{"formula": "low-density non-crystalline InGaZnO4 (mass density 5.53 g/cm³)", "case": "O atom (neighbours Ga at 1.87 Å (which has 4 O), Zn at 1.95 Å (3 O), Zn at 2.05 Å (4 O), In at 2.38 Å (6 O); 3.64 Å from the defect) at an O vacancy holding one H (charge -1; as H on metal; the missing O was bonded to 1 Ga and 2 Zn; nearest metals Ga at 1.8 Å, Zn at 2.1 Å, Zn at 2.6 Å, In at 2.9 Å and Ga at 3.1 Å)", "xc": "LAK ΔSCF on r2SCAN geometries", "remark": "not checked against measurements; a learned potential made the glass; the structure isn't a minimum in HSE06; it may ionize in a larger cell; metals trap two of the electrons, and in HSE06 such forms are almost never as stable as charge +1; includes a lasting rearrangement of the glass; without the cell's charged background, about 0.2 eV higher per unit of positive charge", "O 1s XPS binding energy shift vs. the mean over O atoms in the defect-free film [eV]": 0.44}